Q: What does r2SCAN meta-GGA give for Cd3Ag2Au4 (C2/m, No. 12) (-1.6% biaxial strain in the (010) plane)?
A: The average DOS within approximately ±0.2 eV of the Fermi level is 0.289 states/eV per atom, the E_strain is 4.234 meV atom⁻¹ and the avg. in-plane stress (+ = tension) is -2.265 GPa.

Task: estimate the OFR2 result for CaSnF6 (Fm-3m).
Answer: formation enthalpy -3.02 eV per atom

Task: estimate the HSE06 hybrid DFT result for CuLu3O6 (P-1, No. 2) (+1.5% uniaxial strain along [010]).
Answer: calculated band gap 1.85 eV

Task: estimate the DFT (PBEsol) result for Mn4N (Pm-3m) (+3% biaxial strain in the (110) plane) (remark: doubtful: the run may have ended in a false, metastable or unconverged electronic or spin state).
Answer: E_strain 27.02 meV atom⁻¹ and avg. in-plane stress (+ = tension) 13.42 GPa

Q: What does TPSS give for W4Te7Se (Cm) (remark: doubtful: it includes the strain energy of another functional's geometry)?
A: The formation enthalpy is -0.10 eV per atom.

Task: estimate the HSE06 hybrid DFT result for Ir3Te2 (R32, No. 155) (remark: doubtful: it includes the strain energy of another functional's geometry).
Answer: formation enthalpy 0.04 eV per atom

Q: What does HSE06 hybrid DFT give for Ga5ScN6 (Pmm2)?
A: The calculated minimum vertical band gap is 3.186 eV.

Q: What does r2SCAN meta-GGA give for Ag6Pd2Cr (C2/m, No. 12) (remark: doubtful: it includes the strain energy of another functional's geometry)?
A: The formation enthalpy is -0.01 eV per atom.